Simulation summary

B2CTe (I-42d) by DFT (LDA) -> mean atomic volume 11.2 Å³/atom
Pt2Cu3 (R-3m), (0001) in-plane biaxial strain of +2.4% by DFT-PBEsol -> mean atomic volume 13.4 Å³/atom